Crystal  Space group  Case  Theory  Remark  Result
amorphous indium-gallium oxide (1:1 In:Ga)  -  O atom (bonded to 3 Ga; 3.95 Å from the defect) at an O vacancy holding two H (charge +2; as one H on metal and a hydroxyl; the missing O was bonded to 2 In and 2 Ga; nearest metals Ga at 2.0 Å, In at 2.3 Å, Ga at 2.3 Å, In at 3.0 Å and In at 3.3 Å)  r²SCAN  such values missed their lab check; a learned potential made the glass  oxygen-17 quadrupolar coupling C_Q 5.62 MHz; asymmetry parameter of the nuclear quadrupole interaction 0.37
single interstitial V atom in a-Ta36Si14N50  -  relaxed from the largest voids, site-averaged  r²SCAN  this method missed its lab check; a learned potential made the glass; the glass settled further at some sites; other atoms move most in some hops; an estimate, as the glass settled further at some sites; single hops understate the barrier to diffusion  solution energy at the easiest hop's saddle against bulk V 0.75 eV
oxygen interstitial (O_i) in a-In-Ga-Zn-O with In:Ga:Zn = 3:2:1  -  at a site where it rests at charge 0 as a peroxide ion, with O bonded to In at 2.11 Å, In at 2.34 Å, In at 2.56 Å, and O bonded to In at 2.17 Å, In at 2.26 Å, In at 2.31 Å, Fermi level at the conduction band minimum, against ½O2  r²SCAN  a learned potential made the glass; not checked against measurements, and a related check on crystals missed; a single hole may be bound too weakly; one site in one model; includes a lasting rearrangement of the glass  ΔE_f (charge -1) 0.07 eV
amorphous In-Zn oxide (In:Zn = 1:3)  -  O atom (bonded to 1 In and 3 Zn; 3.40 Å from the defect) at an O vacancy with one H 3.9 Å away (charge -1; as H on metal; the missing O was bonded to 1 In and 3 Zn; the metals nearest to the vacant site are Zn at 1.5 Å, Zn at 1.7 Å, Zn at 1.8 Å, Zn at 2.6 Å and Zn at 2.9 Å)  r²SCAN  such values missed their lab check; a learned potential made the glass; metals trap two of the electrons, and in HSE06 such forms are almost never as stable as charge +1  oxygen-17 quadrupolar coupling C_Q -2.48 MHz; asymmetry parameter of the nuclear quadrupole interaction 0.55
Al8SbAs7  No. 216  substitutional boron on the antimony site (B_Sb), alloy with ordered site occupancies  DD-RSH-CAM  may be too deep  trap level E_t − E_v (0/-) 0.23 eV; trap depth E_c − E_t (0/-) 1.55 eV; trap level E_t − E_v (-/2-) 0.70 eV; trap depth E_c − E_t (-/2-) 1.09 eV
W2C  No. 162  vacancy-mediated migration of rhenium, W sublattice, paired with V_W, rich limits at the elemental references or the onset of spontaneous vacancy formation, other compounds not considered  PBEsol on r2SCAN geometries  the same calculation in r2SCAN missed its lab check; diffusion in real samples may be far faster  E_a for diffusion, equilibrium c_v, W-rich 4.42 eV; E_a for diffusion, equilibrium c_v, C-rich 4.32 eV
heavily Zn-doped Si3Ge (P-4m2) with 2.08% substitution on the Si sublattice (7.5×10²⁰ cm⁻³)  -  ordered alloy, neutral dopants (periodic supercell), site neighbored by 2 Si and 2 Ge, pristine r2SCAN lattice, site symmetry mm2, spin-orbit coupling excluded  TASK on r2SCAN geometries  the same calculation in HSE06 missed its lab check; another form is close in energy, and other methods may prefer it  optical effective mass along c of the undoped host in the rigid-band approximation at the same hole concentration 0.344 mₑ; hole optical effective mass perpendicular to c from the rigid bands of the pristine host at equal carrier density 0.343 mₑ
In-Ga-Zn oxide (amorphous, 1:2:1 metal atomic ratio)  -  O atom (of those within 4 Å) whose 1s level changes most at an O vacancy holding one H (charge -1; with two electrons trapped on metals)  LAK ΔSCF on r2SCAN geometries  not checked against measurements; a learned potential made the glass; without the cell's charged background, about 0.2 eV higher per unit of positive charge; some sites may ionize in a larger cell; some sites aren't minima in HSE06; some sites include a lasting rearrangement of the glass; most sites are probably less stable than at charge +1  average O 1s binding energy shift of 28 sites with respect to the O average in the defect-free film -0.39 eV; E_b(O 1s, lowest of 28 sites) − E_b(O 1s, defect-free film mean) -1.30 eV; O 1s chemical shift with respect to the average O 1s binding energy in the defect-free film, highest of 28 sites 0.51 eV; O 1s core-level shift (CLS) from the mean O 1s binding energy of the defect-free film, averaged over the 5 sites with 2 Ga and 1 Zn nearest neighbours -0.43 eV; O 1s core-level shift (CLS) from the mean O 1s binding energy of the defect-free film, averaged over the 5 sites with 1 In and 2 Ga nearest neighbours -0.29 eV; O 1s XPS binding-energy shift from the element's average in the defect-free film (mean over the 4 sites with a bonding environment of 1 In, 1 Ga and 1 Zn) -0.51 eV
Cl-doped amorphous In-Zn-O (one Cl_O, In:Zn = 1:1)  -  parent site O, CN = 4: Zn (1.93 Å), In (2.11, 2.13, 2.62 Å)  HISS  a learned potential made the glass; not checked against measurements; one site in one model; includes a lasting rearrangement of the glass  Fermi level, counted upwards from the conduction band minimum, at which the ion takes two electrons and parts into a neutral O vacancy and a distant ion (charge +1) 0.98 eV
aqueous reaction in which HF breaks the Sn-O bond of the Sn(CH3)2(OH)-OSn(OH)2CH3 cluster (a model for a tin-oxo metal oxide resist)  -  with 3 extra explicit water molecules and 1 M etchant, route where the new group first attaches to the metal  ωB97M-V/SMD//B3LYP-D4  this method missed its lab check; the metal has fewer neighbors than in many solids, so may react far more easily than its film; the metal may hold too few waters; ωB97M-V's barriers on metals are below measured ones; forms with a further bridge, which can be much lower, were left out  Gibbs energy of activation at 25 °C taken as the largest increase from the reactants or any preceding minimum 28.6 kJ mol⁻¹; log10(k_Eyring/s⁻¹) per bond at 25 °C with 1 mol/L etchant 7.8
HfZrO4  Pc  Si on Hf's site next to interstitial O, polar orthorhombic phase, Hf and Zr in alternate (001) planes, charge -2, at a 3-fold site of O, C1 symmetry, local vibrational mode: the highest of 3 found about its light atoms, mainly a stretch of Si-O  RPBE at r2SCAN's lattice  its lab check passed, but had no case like this  harmonic frequency 837 cm^-1
a free-standing (11-20) film of 10 cation layers cut from α (corundum, R-3c) Ga2O3  -  indexed on a 5.0 × 5.0 × 13.4 Å cell, bare  r2SCAN+rVV10  not checked against measurements; the k-mesh can miss a band edge  ionization energy averaged over both surfaces 7.44 eV; electron affinity averaged over both surfaces 4.95 eV; calculated bandgap (counting any surface states) 2.49 eV